{"compound": "MgZnSnHgTe4", "space_group": "C2", "method": "PET-OMAD-S (machine-learned potential)", "MgZnHg2Te4–MgZnSn2Te4 mixing energy (I-42m endmembers as reference) [meV per atom]": 7.960}